| Crystal | Symmetry | Method | Distance to the next valence band of its spin [eV] |
|---|---|---|---|
| rhombohedral PuLi12N6 | R-3, #148 | DFT (r2SCAN) | 0.64 |
| orthorhombic HgCa2NaF8 | Pmmm, #47 | DFT (r2SCAN) | 0.11 |